## Nb$_{6}$C$_{5}$O (space group C2/m, no. 12)
r2SCAN meta-GGA results
interband ε$_{2}$ at 3 eV: 8.6
interband ε$_{2}$ at 5 eV: 11

## Mg2Rh4InGe (space group P4/mmm)
r2SCAN meta-GGA results
interband ε$_{2}$ at 3 eV: 12
interband ε$_{2}$ at 5 eV: 8.8

## PdGa$_{2}$Al$_{8}$ (space group C2/m, no. 12)
r2SCAN meta-GGA results
interband ε$_{2}$ at 3 eV: 12
interband ε$_{2}$ at 5 eV: 3.7

## LaZrPd4Al2 (space group P-6m2)
r2SCAN meta-GGA results
interband ε$_{2}$ at 0.5 eV: 71
interband ε$_{2}$ at 0.75 eV: 32
interband ε$_{2}$ at 1 eV: 23
interband ε$_{2}$ at 1.25 eV: 16
interband ε$_{2}$ at 1.5 eV: 12
interband ε$_{2}$ at 2 eV: 11

## Cu$_{8}$Zn$_{2}$Ga (space group Immm, no. 71)
r2SCAN meta-GGA results
interband ε$_{2}$ at 0.5 eV: 80
interband ε$_{2}$ at 0.75 eV: 40
interband ε$_{2}$ at 1 eV: 19
interband ε$_{2}$ at 1.25 eV: 9.9
interband ε$_{2}$ at 1.5 eV: 6.2
interband ε$_{2}$ at 2 eV: 4.5

## Ca2PdCu2 (space group Immm)
r2SCAN meta-GGA results
interband ε$_{2}$ at 0.5 eV: 34
interband ε$_{2}$ at 0.75 eV: 34
interband ε$_{2}$ at 1 eV: 24
interband ε$_{2}$ at 1.25 eV: 20
interband ε$_{2}$ at 1.5 eV: 14
interband ε$_{2}$ at 2 eV: 7.9

## Cu$_{3}$Al (space group Immm, no. 71)
r2SCAN meta-GGA results
interband ε$_{2}$ at 3 eV: 13
interband ε$_{2}$ at 5 eV: 7.2

## AgZn$_{3}$ (space group Imm2, no. 44)
r2SCAN meta-GGA results
interband ε$_{2}$ at 3 eV: 13
interband ε$_{2}$ at 5 eV: 2.5

## Ca$_{2}$Au$_{5}$Zn$_{12}$ (space group R$\bar{3}$m, no. 166)
r2SCAN meta-GGA results
interband ε$_{2}$ at 0.5 eV: 141
interband ε$_{2}$ at 0.75 eV: 97
interband ε$_{2}$ at 1 eV: 57
interband ε$_{2}$ at 1.25 eV: 43
interband ε$_{2}$ at 1.5 eV: 27
interband ε$_{2}$ at 2 eV: 14

## YPt$_{2}$Ag (space group I4/mmm, no. 139)
r2SCAN meta-GGA results
interband ε$_{2}$ at 0.5 eV: 1.5
interband ε$_{2}$ at 0.75 eV: 9.5
interband ε$_{2}$ at 1 eV: 14
interband ε$_{2}$ at 1.25 eV: 24
interband ε$_{2}$ at 1.5 eV: 27
interband ε$_{2}$ at 2 eV: 26

## Y$_{2}$MnAgC (space group P4/mmm, no. 123)
r2SCAN meta-GGA results
interband ε$_{2}$ at 3 eV: 9.3
interband ε$_{2}$ at 5 eV: 5.1

## BaAu$_{2}$Sn (space group R$\bar{3}$m, no. 166)
r2SCAN meta-GGA results
interband ε$_{2}$ at 3 eV: 8.6
interband ε$_{2}$ at 5 eV: 5.0

## Sr$_{2}$Ir$_{3}$PdSn$_{4}$ (space group P$\bar{4}$m2, no. 115)
r2SCAN meta-GGA results
interband ε$_{2}$ at 0.5 eV: 86
interband ε$_{2}$ at 0.75 eV: 56
interband ε$_{2}$ at 1 eV: 37
interband ε$_{2}$ at 1.25 eV: 28
interband ε$_{2}$ at 1.5 eV: 19
interband ε$_{2}$ at 2 eV: 11

## CaLa$_{2}$Ni$_{4}$In$_{2}$ (space group C2/m, no. 12)
r2SCAN meta-GGA results
interband ε$_{2}$ at 0.5 eV: 74
interband ε$_{2}$ at 0.75 eV: 48
interband ε$_{2}$ at 1 eV: 35
interband ε$_{2}$ at 1.25 eV: 23
interband ε$_{2}$ at 1.5 eV: 19
interband ε$_{2}$ at 2 eV: 18

## YRh$_{4}$Ag (space group F$\bar{4}$3m, no. 216)
r2SCAN meta-GGA results
interband ε$_{2}$ at 0.5 eV: 82
interband ε$_{2}$ at 0.75 eV: 74
interband ε$_{2}$ at 1 eV: 74
interband ε$_{2}$ at 1.25 eV: 62
interband ε$_{2}$ at 1.5 eV: 27
interband ε$_{2}$ at 2 eV: 17

## HfNb$_{2}$B$_{6}$ (space group P6/mmm, no. 191)
r2SCAN meta-GGA results
interband ε$_{2}$ at 3 eV: 9.5
interband ε$_{2}$ at 5 eV: 9.5